Simulation summary

Ba2CuGa7 (P-4m2) was studied in DFT-r2SCAN, where its electric field gradient Vzz at Ba equals -3.80 ×10²¹ V/m², its EFG asymmetry (Ba) equals 0.77, its size of the Ba NMR quadrupolar coupling CQ equals 21.7 MHz, its frequency of the uppermost Ba NQR line equals 11.9 MHz, its electric field gradient Vzz at Cu equals -1.59 ×10²¹ V/m² and its EFG asymmetry (Cu) equals 0.00.
Within DFT-r2SCAN, EuCu4As2 (R-3m) is found to have an electric field gradient Vzz at Eu of -2.98 ×10²¹ V/m², an EFG asymmetry (Eu) of 0.00, a size of the Eu NMR quadrupolar coupling CQ of 65.1 MHz, a frequency of the uppermost Eu NQR line of 19.5 MHz, an electric field gradient Vzz at As of 1.43 ×10²¹ V/m² and an EFG asymmetry (As) of 0.00.
Within DFT-r2SCAN, LaMg2Ge (P4/mmm) is found to have an electric field gradient Vzz at La of 9.86 ×10²¹ V/m², an EFG asymmetry (La) of 0.00, a size of the La NMR quadrupolar coupling CQ of 49.1 MHz, a frequency of the uppermost La NQR line of 10.5 MHz, an electric field gradient Vzz at Mg of -1.05 ×10²¹ V/m² and an EFG asymmetry (Mg) of 0.27.
Y2MgIn2 (P4/mbm) was studied in DFT-r2SCAN, where its electric field gradient Vzz at Y equals -4.94 ×10²¹ V/m², its EFG asymmetry (Y) equals 0.60, its electric field gradient Vzz at Mg equals 0.69 ×10²¹ V/m², its EFG asymmetry (Mg) equals 0.00, its size of the Mg NMR quadrupolar coupling CQ equals 3.30 MHz and its frequency of the uppermost Mg NQR line equals 0.989 MHz.